Computed values

- amorphous indium gallium zinc oxide with an atomic ratio of In:Ga:Zn = 1:1:2, O atom (neighbours Ga at 1.88 Å (which has 4 O), Ga at 1.91 Å (3 O), Zn at 2.01 Å (4 O); 5.33 Å from the defect) at an O vacancy holding one H (charge 0; as H on metal; the missing O was bonded to 2 Ga and 1 Zn; nearest metals Ga at 1.5 Å, Zn at 2.0 Å, In at 3.0 Å, Zn at 3.2 Å and Zn at 3.3 Å): HSE06 on r2SCAN geometries (remark: not checked against measurements; a learned potential made the glass; this form is never the stable one in HSE06) ¹⁷O a_iso -107 MHz, smallest-magnitude principal component of the oxygen-17 hyperfine interaction -97.0 MHz, intermediate-magnitude principal value of the ¹⁷O hyperfine tensor -97.0 MHz, largest-magnitude principal value of the ¹⁷O hyperfine tensor -127 MHz
- H2O2 oxidation of the Ge–Ge linkage of GeH2(GeH3)-GeH3 (a molecular model of germanium) in water, no further explicit waters, etchant at 1 mol/L, one-step oxidation: LC-ωPBE-D3(BJ)/SMD//B3LYP-D4 (remark: this method missed its lab check; the change with temperature is unreliable; a closed shell was kept, though an open one is lower; B3LYP-D4 and ωB97M-V disagree, so the saddle may be misplaced; ωB97M-V's barriers for Ge and SiGe are far above those from measured etch rates) log10 of the per-bond transition state theory rate in s⁻¹ at 80 °C in 1 M etchant -20.9
- fourth transition state in the aqueous cleavage of the Si-O bond of SiF3-OSi(OH)3 (a cluster model of SiO2) by acid hydrolysis with H3O⁺, 4 further explicit waters, etchant at 1 mol/L, associative path; at this point: Si-O breaks: ωB97M-V/SMD//B3LYP-D4 Wiberg bond index of the Si–O bond to the leaving group 0.24, IAO partial charge of the central Si 2.07 e, IAO charge on the leaving O -0.87 e
- amorphous In-Ga-Zn oxide (In:Ga:Zn = 2:1:3), Zn atom (neighbours O at 1.89, 1.94, 1.97 and 2.05 Å; nearest metal Zn at 2.73 Å; 2.72 Å from the defect) at interstitial H (charge +1; as a hydroxyl; nearest metals Ga at 2.4 Å, In at 2.5 Å, Zn at 2.6 Å, Zn at 2.7 Å and In at 3.2 Å): HSE06 ΔSCF on r2SCAN geometries (remark: not checked against measurements; a learned potential made the glass; includes a lasting rearrangement of the glass; without the cell's charged background, about 0.2 eV higher per unit of positive charge) Zn 2p core-level binding energy shift relative to the Zn average in the defect-free film 0.17 eV
- interstitial N at the coincidence interface of B20 CoSi(001) with O-terminated α-quartz SiO2(0001), one solute atom per 1.54 nm², matched at 8:7 surface cells, rotated by 0°, SiO2 strained by 2.9% and 1.8%: r2SCAN (remark: this method missed its lab check; an idealized interface, with no sites tried inside the SiO2; the partner has distorted; r2SCAN probably overstates its magnetism; the host has moments that may be an artifact; the interface was relaxed in a higher electronic state; the fracture surfaces are metastable; the conductor would break within itself first; the bare oxygen-rich face may have a lower form) change in ideal work of separation per segregant atom, Rice-Wang thermodynamic model, segregant on the CoSi fracture surface (negative if embrittling) -0.35 eV, change in Griffith work of interfacial separation due to the solute, per unit area, solute on the CoSi free surface after cleavage -0.04 J m⁻²
- a Si dangling bond (backed by three Si) near the interface of HfO2 on Si(001), 0.7 Å into the Si from interface 2, the lower (001) face of Si against HfO2, total charge 0, reaction: Si-H → bare Si + H on a nearby anion: HSE06 + transition-state theory with a kT/h prefactor (remark: one path at one site in one model; this method missed its lab check) order of magnitude, log10(k/s⁻¹), of the forward rate with zero-point vibrational energy correction at 125 °C -2.0, order of magnitude, log10(k/s⁻¹), of the forward rate with zero-point vibrational energy correction at 400 °C 4.3
- tetragonal Ti2N (dititanium nitride) in P4_2/mnm, tetragonal, brittle cleavage parallel to the (101) crystallographic plane, anti-rutile-type structure, cut between atomic planes 1.05 Å apart, with Ti outermost on both sides: r2SCAN (remark: r2SCAN probably overstates the clean faces' magnetism) rigid decohesion energy at an opening of 1.05 Å 3.257 J m⁻², rigid decohesion energy at an opening of 1.4 Å 4.067 J m⁻², rigid decohesion energy at an opening of 1.9 Å 4.609 J m⁻², rigid decohesion energy at an opening of 2.6 Å 5.008 J m⁻², rigid decohesion energy at an opening of 3.6 Å 5.293 J m⁻², rigid separation energy in the large-separation limit 5.449 J m⁻²
- (101) surface of α-cristobalite SiO2 with 4.9 Q³ silanols/nm², band of the antisymmetric Ge-O stretch of OH bonded to Ge (one mode per cell) at the reacting site before the step Ge-O-H* + HfCl4 → Ge-O-HfCl3* + HCl (earlier: GeCl4 binds at O-H and loses Cl as HCl, then H2O replaces the grafted group's Cl with OH, releasing HCl (three times)), cell area 1.6 nm²: PBEsol mean internuclear distance r of the bonds taking part in the stretch 1.750 Å
- reaction Rh(Me-amd)(CO)2* → Rh(Me-amd)(CO)* + CO* on Rh(111) precovered with 23.5 B per nm², 1.57 nm² cell, Me-amd: N,N'-dimethylacetamidinate: RPBE//rev-vdW-DF2 (remark: the surface itself rearranges; an adsorbed state may be short-lived; the layer has a lower arrangement that the search missed; the search may have missed a lower arrangement of the layer) E_TS − E_IS, with the adsorbed reactant as initial state 0.98 eV
- cubic MgAl2O4 (magnesium aluminum oxide) in Fd-3m, cubic, spinel, shear system (111)[11-2], other stress components relaxed: r2SCAN (remark: past the first instability in r2SCAN) interatomic distance of the most elongated Mg-O neighbor pair at 52.5% applied shear strain 2.478 Å
- an O vacancy with added H near the interface of SiO2 on the polar faces of 4H-SiC, 3.1 Å into the amorphous SiO2 from interface 1, the Si face, (0001), of 4H-SiC against SiO2: r2SCAN (remark: one site in one model; not checked against measurements) binding energy (positive if bound) relative to interstitial H 4.1 Å into the amorphous SiO2 (Fermi level at the VBM of 4H-SiC) 1.20 eV, binding energy (positive if bound) relative to interstitial H 4.1 Å into the amorphous SiO2 (Fermi level at mid-gap of 4H-SiC) 1.53 eV, binding energy (positive if bound) relative to interstitial H 4.1 Å into the amorphous SiO2 (Fermi level at the CBM of 4H-SiC) 0.69 eV
- Al2O3 on As-terminated In0.5Ga0.5As(001), As atom (bonded to 1 As at 2.49 Å, 1 Ga at 2.53 Å and 2 In at 2.67 Å; 2.4 Å from the defect's centre; 6.9 Å into the In0.5Ga0.5As from the interface) at a Ga vacancy (charge +1; 8.4 Å into the In0.5Ga0.5As from the interface) in a stack: HSE06 (remark: one small model of the interface; the alloy is an ordered stand-in; atoms move off their sites) ground-state IAO charge of As -0.10 e